* Ni(111) (clean surface), surface Ni atom (bonded to 9 Ni, and to N of the adsorbate; 0.1 Å above the adsorbate-free surface's top heavy atom; one of 3 alike) beside the adsorbed product of the step Ti(NMe2)4 → Ti(NMe2)3* + NMe2*, coverage 1.20 per nm²: PBEsol ΔSCF on r2SCAN+rVV10 geometries (remark: its lab check passed, but had no case like this; the product may have lower forms; about the mean of a spin-split line) ΔBE(Ni 2p3/2) vs. the substrate peak 0.05 eV
* hydroxylated (001) surface of monoclinic HfO₂ with 7.6 bridging OH groups per nm², band of the antisymmetric Hf-O stretch of O bonded to three Hf (mixed with the Hf-O stretch of O bonded to two Hf; the 3rd highest in wavenumber of 3 such; one mode per cell) at the reacting site after the step O-H* + (O)2HfCl2* → (O)3HfCl* + HCl (earlier: HfCl4 binds at O-H and loses Cl as HCl, then the grafted group loses Cl as HCl to another O-H; one surface proton had also moved), 1.1 nm² cell: DFT (PBEsol) (remark: such values missed their lab check in r2SCAN+rVV10; the product may have lower forms) ν̃_harm 619 cm⁻¹
* C-type Y₂O₃, yttrium-site aluminum paired with a vacant yttrium site (Al_Y–Va_Y), charge -3, on the Y site with 6 O at 2.28 Å and the Y site with 6 O at 2.25 to 2.33 Å: DFT (r2SCAN) q_Bader(O) for one atom 3.4 Å from the defect center -1.44 e, q_Bader(O) for one atom 3.5 Å from the defect center -1.57 e, q_Bader(O) for one atom 3.9 Å from the defect center -1.43 e, q_Bader(O) for one atom 4.1 Å from the defect center -1.42 e, q_Bader(O) for one atom 4.2 Å from the defect center -1.42 e, q_Bader(Y) for one atom 4.4 Å from the defect center 2.19 e
* H2 adsorbed on Co/Si-terminated CoSi(100) precovered with 17.9 H per nm², 1.17 nm² cell: rev-vdW-DF2 d(H–H) in the adsorbate 0.75 angstrom
* amorphous InGaZnO4, reaction In-O + H2 → In-H + H-O of one molecule with one In-O bond, at one 2.26 Å bond picked as typical, with the attacked In bonded to 6 O, and the leaving O to 2 Zn and 2 In at angles of 90°, 99° and 132° to the bond: PBE0-D3(BJ) on r2SCAN+rVV10 geometries (remark: a learned potential made the glass) calculated band gap at Γ of the host cell before the molecule is added 3.42 eV, calculated HOMO–LUMO gap of the reactant-complex cell at Γ 3.50 eV
* aqueous equilibrium [Zr(OH)4(H2O)2] + H3P2O7⁻ + H⁺ ⇌ [Zr(P2O7)(H2O)6], ligand, in any protonation state: pyrophosphate: ωB97M-V/SMD//B3LYP-D4 with 12 explicit outer waters (remark: not checked against measurements, and ωB97M-V/SMD's mean absolute error on binding constants is 2.5 log units; a species often fell apart among outer waters) logarithmic equilibrium constant log K at 25 °C 17.7, standard reaction free energy ΔG° at 25 °C -101.2 kJ/mol
* SiCl₄ adsorbed on the Si-terminated CoSi₂(111) surface precovered with 16.1 Si atoms/nm², 1.12 nm² cell: rev-vdW-DF2 (remark: this method missed its lab check on clean surfaces) E_ads (negative if bound) -0.37 eV, shift in adsorption energy vs. the clean surface (positive if weaker) 0.03 eV
* indium gallium oxide (amorphous, 1 In per 2 Ga), O atom (bonded to 3 In and 1 Ga; to 2 In and 1 Ga without the defect; 2.83 Å from the defect) at interstitial H (charge -1; as H on metal; nearest metals In at 1.8 Å, In at 1.9 Å, Ga at 2.6 Å, Ga at 3.0 Å and Ga at 3.1 Å): HSE06 on r2SCAN geometries (remark: such values missed their lab check; a learned potential made the glass; usually not the lowest form at this charge; includes a lasting rearrangement of the glass) nuclear quadrupole coupling constant C_Q of ¹⁷O 3.20 MHz
* amorphous In-Ga-Zn oxide (In:Ga:Zn = 1:1:2), O atom (neighbours Ga at 1.85 Å (which has 4 O), Ga at 1.87 Å (4 O), Zn at 1.89 Å (4 O); 3.71 Å from the defect) at an O vacancy (charge 0; the missing O was bonded to 2 Ga and 1 Zn; nearest metals Zn at 1.5 Å, Ga at 1.8 Å, Ga at 2.1 Å, Zn at 3.1 Å and Zn at 3.3 Å): LAK ΔSCF on r2SCAN geometries (remark: not checked against measurements; a learned potential made the glass; includes a lasting rearrangement of the glass) core-electron binding energy shift ΔCEBE of O 1s from the O mean in the defect-free film 0.32 eV
* bare Cu(111), O atom (bonded to P, and to Cu of the surface) of intact adsorbed POCl3, coverage 1.14 per nm²: r2SCAN+rVV10 (remark: at best metastable, as a reacted form is lower) bond distance R(O–P) 1.47 angstrom, adsorbate–substrate bond distance d(O–Cu) 2.20 angstrom, height relative to the topmost heavy atom of the surface before adsorption 2.3 angstrom
* reaction Al(EtCp)I2* → Al(EtCp)I* + I* on Al-terminated Ni2Al3(10-11): harmonic transition-state theory on optB88-vdW//rev-vdW-DF2 (remark: the same calculation in rev-vdW-DF2 missed its lab check on barriers; an adsorbate's ring lies on the surface, and has nearly left its metal) 200 °C forward rate constant, log10(k/s⁻¹) 12.0, 300 °C forward rate constant, log10(k/s⁻¹) 12.0, 400 °C forward rate constant, log10(k/s⁻¹) 12.1
* dissociation of adsorbed CH₂C(CH₂)NCHCH into adsorbed CH₂C(CH₂)N and C₂H₂ on Ni/Si-terminated NiSi(010) (lattice parameters b < a < c): optB88-vdW//rev-vdW-DF2 (remark: the same calculation in rev-vdW-DF2 missed its lab check) barrier height from the adsorbed reactant to the transition state 0.77 eV